Calculated properties

| crystal | space group | case | method | remark | result |
|---|---|---|---|---|---|
| hafnium nickel silicide (HfNi6Si6) | P6/mmm | (10-11) facet, 3.7 Å slab | SOGGA | - | density of states within about 0.2 eV of the Fermi level 0.840 states/eV per atom |
| Au6CuIn2 | P42/mnm | (001) surface, 4.0 Å film | HSE06 | doubtful | density of states within about 0.2 eV of the Fermi level 0.393 states/eV per atom |
| Nb-Sn compound Nb5Sn | Cmmm | (100) facet, 6.9 Å slab | AM05 | - | density of states within about 0.2 eV of the Fermi level 1.096 states/eV per atom |
| Rh-Ni compound RhNi3 | P63/mmc | (10-10) facet, 8.8 Å slab | PBEsol | - | density of states within about 0.2 eV of the Fermi level 1.754 states/eV per atom; spin polarisation near the Fermi level -62.00 %; largest spin moment on one atom 0.861 μB |
| In5P2Sb3 | Immm | - | PBEsol | - | density of states within about 0.2 eV of the Fermi level 0.515 states/eV per atom; shear modulus (Hill average) 20.25 GPa; Young's modulus (Hill average) 54.83 GPa; Poisson's ratio (Hill average) 0.354; longitudinal speed of sound in a polycrystal 3.635 km/s; transverse speed of sound in a polycrystal 1.728 km/s |
| BaCa | P4/nmm | (001) surface, 9.0 Å film | r2SCAN+SOC | - | density of states within about 0.2 eV of the Fermi level 1.488 states/eV per atom |
| Ni6SnTeSe | I4mm | - | HSEsol | - | density of states within about 0.2 eV of the Fermi level 0.431 states/eV per atom |
| Sc-Pd-Ga compound ScPd6Ga2 | C2/m | (010) facet, 6.7 Å slab | r2SCAN+SOC | - | density of states within about 0.2 eV of the Fermi level 0.407 states/eV per atom |
| titanium oxide (Ti5O2) | C2/c | (001) facet, 8.0 Å slab | HSE06 | - | density of states within about 0.2 eV of the Fermi level 0.439 states/eV per atom |
| Ta-Ag compound Ta3Ag2 | I4/mmm | (110) facet, 9.5 Å slab | r²SCAN | - | density of states within about 0.2 eV of the Fermi level 0.592 states/eV per atom |
| indium antimonide (In3Sb2) | P-3m1 | (10-10) facet, 17.0 Å slab | r2SCAN+SOC | - | density of states within about 0.2 eV of the Fermi level 0.211 states/eV per atom |
| PuOs2Si2 | I4/mmm | - | LDA | - | density of states within about 0.2 eV of the Fermi level 2.189 states/eV per atom; spin polarisation near the Fermi level 73.89 %; largest spin moment on one atom 4.740 μB |